Calculated properties

* LaRuI in P63/mmc, no. 194: r2SCAN+rVV10 magnetization M 0.17 μB/atom
* LiMgAlAs2 in P3m1, no. 156: DFT-r2SCAN magnetization M 0.00 μB/atom